Computed values

- trigonal InGa₇Se₈ (P3m1), neutral vacancy on the Se sublattice (site 1 of 8), 48-atom cell, chemical potentials of the pure elements: LDA (remark: doubtful: it includes the strain energy of another functional's geometry) formation energy 3.18 eV
- monoclinic Li₃Zn₂SbO₆ (C2/m), neutral Li-on-Zn antisite, 36-atom cell, chemical potentials of the pure elements: GGA-PBE formation energy 0.16 eV
- tetragonal MoCrAl (I4mm), neutral vacancy on the Cr sublattice, 27-atom cell, chemical potentials of the pure elements: RPBE (remark: doubtful: it includes the strain energy of another functional's geometry) formation energy 1.42 eV
- InScZnO4 (R3m), neutral F interstitial, 28-atom cell, from the pure elements: r²SCAN formation energy -0.99 eV
- triclinic Cd₅Zn₅S₂Te₈ (P1), neutral Zn self-interstitial, 40-atom cell, chemical potentials of the pure elements: LDA formation energy 1.28 eV
- CdNiO2 (R-3m), neutral Ni vacancy, 32-atom cell, from the pure elements: LDA (remark: doubtful: it includes the strain energy of another functional's geometry) formation energy 1.34 eV
- GeSb2SeTe3, neutral Te-on-Se antisite in a sheet, 28-atom cell, from the pure elements: LDA formation energy 0.24 eV
- zircon LuVO₄, neutral vacancy on the Lu sublattice, 36-atom cell, chemical potentials of the pure elements: r2SCAN+D3(BJ) (remark: doubtful: it includes the strain energy of another functional's geometry) formation energy 16.86 eV